Simulation summary

According to r2SCAN, In-substituted wurtzite ZnO (cation-site fraction 12.5%) with compensating cation vacancies (cation-site fraction 6.25%) (no applied stress, one quasirandom Zn39In6O48 supercell, lowest-energy route found for polarity inversion of 48 f.u., path unconstrained) (remark: not checked against measurements) has a barrier height for polarization switching of 43.6 meV per formula unit.
According to r2SCAN, polar orthorhombic (Pca21) ZrO2 with Sc on 6.25% of the cation sites and V on 6.25% of the cation sites (stress-free, one quasi-random Zr28Sc2V2O64 cell, lowest unconstrained path found for polarization reversal in 32 formula units) (remark: not checked against measurements) has a barrier height for polarization switching of 6.2 meV per formula unit.
At the PBEsol level, polar o-Hf0.25Zr0.75O2 with 6.25% of the cations replaced by Ca and 3.12% of the O sites left vacant as compensation (no applied stress, one quasirandom Zr23Hf7Ca2O62 supercell, lowest-energy route found for polarity inversion of 32 f.u., path unconstrained) (remark: not checked against measurements) shows a barrier height for polarization switching of 28.0 meV per formula unit.
According to PBEsol, wz-AlN:Mg,V with 25% Mg and 12.5% V as percentages of all cation sites (zero external stress, single Al30Mg12V6N48 SQS cell, concerted ferroelectric switching via layered hexagonal geometry) (remark: not checked against measurements) has a barrier height for polarization switching of 59.7 meV per formula unit, an E_reversed − E_initial (dopants fixed in place) of -1.2 meV per formula unit and a Ps along c (ΔP/2) of 126.5 μC/cm².
At the HSE06 on r²SCAN+rVV10 geometries level, wz-BeO with a cation-site Mg concentration of 25% (zero external stress, single Be36Mg12O48 SQS cell, concerted ferroelectric switching via layered hexagonal geometry) (remark: not checked against measurements) shows a barrier height for polarization switching of 228.8 meV per formula unit.
According to r2SCAN, wz-AlN with a cation-site Y concentration of 33.3% ((0001) film, biaxial strain ε = +1%, one Al32Y16N48 quasirandom cell, lowest-lying unconstrained +P to −P path found, 48 f.u.) (remark: not checked against measurements) has a barrier height for polarization switching of 25.2 meV per formula unit.
At the HSE06 on r²SCAN+rVV10 geometries level, polar orthorhombic (Pca21) Hf0.5Zr0.5O2 with Se on 3.12% of the anion sites (stress-free, one quasi-random Hf16Zr16O62Se2 cell, lowest unconstrained path found for polarization reversal in 32 formula units) (remark: not checked against measurements; the path passes a structure below both polar states) shows a barrier height for polarization switching of 26.7 meV per formula unit.
According to LDA, wz-AlN:Zn,Sn with 12.5% Zn and 12.5% Sn as percentages of all cation sites (zero external stress, single Al36Zn6Sn6N48 SQS cell, concerted ferroelectric switching via layered hexagonal geometry) (remark: not checked against measurements) has a barrier height for polarization switching of 247.8 meV per formula unit, an E_reversed − E_initial (dopants fixed in place) of -6.6 meV per formula unit and a Ps along c (ΔP/2) of 132.1 μC/cm².
According to r²SCAN+rVV10, ZrO2 in the polar orthorhombic Pca2_1 structure with Se substituted on 1.56% of the anion sites (Zr32O63Se simulation cell under stress-free conditions, homogeneous 180° switching through the Pbcm structure with oxygen crossing the metal-atom planes) (remark: not checked against measurements) has a barrier height for polarization switching of 109.0 meV per formula unit, an E_reversed − E_initial (dopants fixed in place) of 0.1 meV per formula unit and a Ps along c (ΔP/2) of 62.9 μC/cm².
According to LDA, wz-AlN with a cation-site Y concentration of 8.33% (biaxially strained (+2%) (0001) film, single Al44Y4N48 SQS, coherent polarization reversal through the layered hexagonal phase) (remark: not checked against measurements) has a barrier height for polarization switching of 234.8 meV per formula unit and an E_reversed − E_initial (dopants fixed in place) of 0.4 meV per formula unit.
According to r²SCAN+rVV10, polar o-ZrO2 with 6.25% of the cations replaced by Ba and 3.12% of the O sites left vacant as compensation ((001) film, biaxial strain ε = +2%, one Zr30Ba2O62 quasirandom cell, lowest-lying unconstrained +P to −P path found, 32 f.u.) (remark: not checked against measurements) has a barrier height for polarization switching of 39.4 meV per formula unit.
At the PBEsol level, wz-AlN:Ca,Ti with 16.7% Ca and 16.7% Ti as percentages of all cation sites ((0001) film, biaxial strain ε = 0%, one Al32Ca8Ti8N48 quasirandom cell, lowest-lying unconstrained +P to −P path found, 48 f.u.) (remark: not checked against measurements) shows a barrier height for polarization switching of 49.9 meV per formula unit.
According to r2SCAN, wz-AlN:Ga,Gd with 8.33% Ga and 8.33% Gd as percentages of all cation sites (zero external stress, single Al40Ga4Gd4N48 SQS cell, concerted ferroelectric switching via layered hexagonal geometry) (remark: not checked against measurements) has a barrier height for polarization switching of 273.7 meV per formula unit and an E_reversed − E_initial (dopants fixed in place) of 3.2 meV per formula unit.
At the LDA level, polar o-HfO2 with 6.25% of the cations replaced by Nd and 1.56% of the O sites left vacant as compensation (biaxially strained (0%) (001) film, single Hf30Nd2O63 SQS, coherent polarization reversal by exchange of the polar and nonpolar spacer layers) (remark: not checked against measurements) shows a barrier height for polarization switching of 58.7 meV per formula unit, an E_reversed − E_initial (dopants fixed in place) of 25.3 meV per formula unit and a Ps along c (ΔP/2) of 50.7 μC/cm².
At the r2SCAN level, wz-Al0.75Sc0.25N:Mg,Zr with 4.17% Mg and 4.17% Zr as percentages of all cation sites (zero external stress, single Al32Sc12Zr2Mg2N48 SQS cell, concerted ferroelectric switching via layered hexagonal geometry) (remark: not checked against measurements) shows a barrier height for polarization switching of 98.2 meV per formula unit, an E_reversed − E_initial (dopants fixed in place) of 11.7 meV per formula unit and a Ps along c (ΔP/2) of 112.0 μC/cm².
At the PBEsol level, cation-codoped polar orthorhombic HfO2 containing Ca (3.12% of cation sites) and Nb (6.25% of cation sites) (σ = 0, one Hf29Nb2CaO64 SQS supercell, coherent polarization reversal with polar/spacer layer exchange) (remark: not checked against measurements; another path to the same state is lower) shows a barrier height for polarization switching of 80.5 meV per formula unit.